Within r2SCAN meta-GGA, CaMg4Pd2 in P4_2/mnm is found to have a shortest Mg–Pd distance of 2.72 Å and a shortest Ca–Pd distance of 3.09 Å.

Er2Te5O13 in P-1 was studied in r²SCAN+rVV10 shifted to the HSE06 gap, where its long-wavelength refractive index equals 2.09, its high-frequency dielectric constant equals 4.35, its refractive index n (λ = 589 nm) equals 2.15, its long-wavelength Δn equals 0.060, its birefringence value (Δn) at λ = 589 nm equals 0.069 and its Abbe value equals 25.